Simulation summary

Calculations on solute Ni atoms in hexagonal Hf (space group P6₃/mmc) with PBEsol on r²SCAN geometries (remark: the same calculation in r2SCAN missed its lab check on differences between solutes) yield an equilibrium activation energy for diffusion by the vacancy mechanism, relative to its most stable site of 2.97 eV.
Calculations on the reaction Cu(P(CH3)3)(Cp)* → Cu(cyclo[CCHCHCHCH])(P(CH3)3)* + H* on Al-terminated θ-CuAl2(001) precovered with 16.4 H per nm² (1.83 nm² cell) with RPBE//rev-vdW-DF2 (remark: the surface itself rearranges; the layer rearranges into a higher form than its reference, and a lower one may exist; may include a further rebuilding of the surface) yield a transition-state energy relative to the gas-phase reactant of 2.47 eV and a TS energy shift, covered minus clean surface, gas-referenced of 1.95 eV.